[r²SCAN+rVV10] GaN(0001)-2×2, N adatom structure, H-covered, neutral O atom on N's site, slab model with a 1.05 nm² lateral cell (remark: this method missed its lab check; includes a rearrangement of the surface; the polar slab has an unscreened field): segregation energy from the sixth atomic layer to an adatom's place (negative if favourable) = -0.50 eV
[r²SCAN+rVV10] GaN(0001)-2×2, N adatom structure, H-covered, neutral As atom on N's site, slab model with a 1.05 nm² lateral cell (remark: this method missed its lab check): segregation energy from the sixth atomic layer to an adatom's place (negative if favourable) = -3.13 eV, segregation energy from the sixth atomic layer to the second atomic layer (negative if favourable) = -3.85 eV, segregation energy from the sixth atomic layer to the fourth atomic layer (negative if favourable) = -0.32 eV
[HSE06-D3(BJ)//r²SCAN+rVV10] GaN(0001)-2×2, N adatom structure, H-covered, neutral C atom on N's site, slab model with a 1.05 nm² lateral cell (remark: r2SCAN+rVV10 missed its lab check; includes a rearrangement of the surface; the polar slab has an unscreened field): segregation energy from the sixth atomic layer to an adatom's place (negative if favourable) = -1.04 eV
[HSE06-D3(BJ)//r²SCAN+rVV10] AlN (000-1) surface, 2×2, Al adatoms, otherwise adsorbate-free, neutral Ga atom on Al's site, slab model with a 1.00 nm² lateral cell (remark: r2SCAN+rVV10 missed its lab check): segregation energy from the sixth atomic layer to an adatom's place (negative if favourable) = -0.37 eV, segregation energy from the sixth atomic layer to the second atomic layer (negative if favourable) = -0.15 eV, segregation energy from the sixth atomic layer to the fourth atomic layer (negative if favourable) = 0.00 eV
[RPBE//r²SCAN+rVV10] clean Si(111)-2×2 with adatoms, neutral C atom on Si's site, 1.54 nm² cell (remark: r2SCAN+rVV10 missed its lab check): segregation energy from the sixth atomic layer to an adatom's place (negative if favourable) = 1.35 eV, segregation energy from the sixth atomic layer to the top atomic layer (a site that bears an adatom) (negative if favourable) = 0.76 eV, segregation energy from the sixth atomic layer to the top atomic layer (a threefold site) (negative if favourable) = -0.56 eV, segregation energy from the sixth atomic layer to the second atomic layer (negative if favourable) = -0.21 eV, segregation energy from the sixth atomic layer to the third atomic layer (negative if favourable) = -0.26 eV
[HSE06-D3(BJ)//r²SCAN+rVV10] GaN (000-1) surface, 2×2, Ga adatoms, otherwise adsorbate-free, neutral Si atom on Ga's site, slab model with a 1.05 nm² lateral cell (remark: r2SCAN+rVV10 missed its lab check; the polar slab has an unscreened field; the reference has a trapped carrier, so it depends on that one's depth): segregation energy from the sixth atomic layer to an adatom's place (negative if favourable) = 1.52 eV, segregation energy from the sixth atomic layer to the second atomic layer (negative if favourable) = -0.82 eV, segregation energy from the sixth atomic layer to the fourth atomic layer (negative if favourable) = -0.11 eV
[HSE06-D3(BJ)//r²SCAN+rVV10] clean GaN(000-1)-2×2 with Ga adatoms, neutral Mg atom on Ga's site, 1.05 nm² cell (remark: r2SCAN+rVV10 missed its lab check; its electronic state is in doubt; may include the trapping of the dopant's carrier; the polar slab has an unscreened field): segregation energy from the sixth atomic layer to an adatom's place (negative if favourable) = -2.83 eV, segregation energy from the sixth atomic layer to the second atomic layer (negative if favourable) = -2.01 eV, segregation energy from the sixth atomic layer to the fourth atomic layer (negative if favourable) = -0.66 eV
[HSE06-D3(BJ)//r²SCAN+rVV10] clean Si(111)-2×2 with adatoms, neutral Al atom on Si's site, 1.54 nm² cell (remark: r2SCAN+rVV10 missed its lab check; the reference has a trapped carrier, so it depends on that one's depth): segregation energy from the sixth atomic layer to an adatom's place (negative if favourable) = -1.33 eV, segregation energy from the sixth atomic layer to the top atomic layer (a site that bears an adatom) (negative if favourable) = -0.94 eV, segregation energy from the sixth atomic layer to the top atomic layer (a threefold site) (negative if favourable) = -0.67 eV, segregation energy from the sixth atomic layer to the second atomic layer (negative if favourable) = -0.58 eV, segregation energy from the sixth atomic layer to the third atomic layer (negative if favourable) = -0.37 eV
[r²SCAN+rVV10] clean Si(111)-(2×2) with adatoms, neutral P atom on Si's site, slab model with a 1.54 nm² lateral cell (remark: this method missed its lab check): segregation energy from the sixth atomic layer to an adatom's place (negative if favourable) = -0.21 eV, segregation energy from the sixth atomic layer to the top atomic layer (a site that bears an adatom) (negative if favourable) = -0.33 eV, segregation energy from the sixth atomic layer to the top atomic layer (a threefold site) (negative if favourable) = -1.24 eV, segregation energy from the sixth atomic layer to the second atomic layer (negative if favourable) = -0.41 eV, segregation energy from the sixth atomic layer to the third atomic layer (negative if favourable) = -0.37 eV
[RPBE//r²SCAN+rVV10] H-covered AlN(0001)-2×2 with N adatoms, neutral P atom on N's site, simulation box cross-sectional area: 1.00 nm2 (remark: r2SCAN+rVV10 missed its lab check): segregation energy from the sixth atomic layer to an adatom's place (negative if favourable) = -3.47 eV, segregation energy from the sixth atomic layer to the second atomic layer (negative if favourable) = -3.68 eV, segregation energy from the sixth atomic layer to the fourth atomic layer (negative if favourable) = -0.31 eV